Zn3CdSSe3 (space group R3m) by PBEsol => frequency of the lowest Γ-point optical mode (negative values denote imaginary frequencies) 54.71 cm⁻¹